[derived from HSE06, and from the study of self-trapping (r2SCAN+rVV10, with the carrier's self-interaction removed), with any spin-orbit correction] Cs2Ta(O2)ClF4 (Cmc2_1): calculated bandgap with any SOC correction, minus the depth of the hole polaron level = 2.15 eV
[r²SCAN] Er3SiSe2 (Immm): volume per atom = 23.5 Å^3/atom
[r2SCAN+D4] BiSb4Te2 (R-3m): theoretical density = 7.06 g cm⁻³, formation energy with respect to competing phases = 36 meV/atom, DOS at EF = 0.39 per eV per atom
[r²SCAN] BaRh5P3 (barium rhodium phosphide) (P4/nmm): net spin moment = 0.00 μB/atom